Computed values

SbTe (P-3m1), Fe substituting for Sb (site 2 of 3), 1 in 24 | r2SCAN+rVV10 (remark: doubtful) | substitution energy: 0.5 eV
tantalum nitride (P-62m), H substituting for N, 1 of 18 replaced | DFT (PBEsol) | substitution energy: 3.7 eV